Q: What does BEEF-vdW give for F₉GaSc₂ in P3̄m1 (-2.4% uniaxial strain along [0001]) (remark: doubtful)?
A: The conduction-band effective mass is 4.57 m₀.